First-principles data

Calculations on the (001) surface of Pt₆Ni₅Zn (Immm, No. 71) (5.7 Å film) with PBEsol yield a DOS within ~0.2 eV of EF of 1.598 states/eV per atom and a DOS spin polarization near EF of -36.06 %.
With PBEsol, we obtain for the (101) surface of Fe₃Pt₂Pd (P4/mmm, No. 123) (10.4 Å film) a DOS within ~0.2 eV of EF of 0.842 states/eV per atom and a DOS spin polarization near EF of -58.55 %.
With HSEsol, we obtain for the (100) surface of YZnSn₂ (P4/nmm, No. 129) (6.5 Å film) a DOS within ~0.2 eV of EF of 0.500 states/eV per atom.
With r2SCAN+SOC, we obtain for Pt₇Ga₂Sn (I4/mmm, No. 139) a DOS within ~0.2 eV of EF of 0.312 states/eV per atom.
With LDA, we obtain for Sc3CoCu2 (Cmmm) a DOS within ~0.2 eV of EF of 0.734 states/eV per atom and a maximum spin magnetic moment on a single atom of 0.000 μB.
Calculations on the (111) surface of Mn₃Rh (Pm3̄m, No. 221) (8.2 Å film) with HISS yield a DOS within ~0.2 eV of EF of 0.694 states/eV per atom.
Calculations on VPt₇ (I4/mmm, No. 139) with PBEsol yield a DOS within ~0.2 eV of EF of 1.245 states/eV per atom, a DOS spin polarization near EF of 17.61 %, a G_VRH of 96.82 GPa, a VRH-averaged elastic modulus E of 260.7 GPa, an elastic stiffness coefficient c11 of 374.2 GPa and an elastic stiffness coefficient c12 of 246.0 GPa.
Calculations on a (110) film of Ta4Rh (about 10 Å thick ({310} on the underlying cubic axes)) with r2SCAN yield a DOS within ~0.2 eV of EF of 1.149 states/eV per atom.
With PBEsol, we obtain for the (100) surface of W5Cr (C2/m) (9.3 Å film) a DOS within ~0.2 eV of EF of 0.709 states/eV per atom.
Calculations on a (001)-cut slab of CaIrO₃ (calcium iridate) (about 10 Å thick) with PBEsol yield a DOS within ~0.2 eV of EF of 0.700 states/eV per atom.
Calculations on the (110) surface of Ni₂AgAl₃ (P4/mmm, No. 123) (10.2 Å film) with HSE06 (remark: doubtful) yield a DOS within ~0.2 eV of EF of 0.290 states/eV per atom.
With LDA, we obtain for the (101̄1) surface of Ti₆NO (P3̄1c, No. 163) (8.0 Å film) a DOS within ~0.2 eV of EF of 1.049 states/eV per atom.
With LDA, we obtain for MnPt2Al (P4/mmm) (remark: not the ground state) a DOS within ~0.2 eV of EF of 0.524 states/eV per atom, a mean Fermi velocity ⟨vF⟩ of 4.271 10⁵ m/s, a DOS spin polarization near EF of -35.68 % and a maximum spin magnetic moment on a single atom of 3.570 μB.
With vdW-DF-cx, we obtain for Mg₂Pd₃Zn₄ (C2/m, No. 12) a DOS within ~0.2 eV of EF of 0.289 states/eV per atom.
Calculations on the (001) surface of Ba₂NiO₄ (I4/mmm, No. 139) (6.4 Å film) with PBEsol yield a DOS within ~0.2 eV of EF of 0.896 states/eV per atom.
Calculations on a 2D sheet of Pt₂STe₃ (C2/m, No. 12) (2 layers) with LDA yield a DOS within ~0.2 eV of EF of 0.128 states/eV per atom.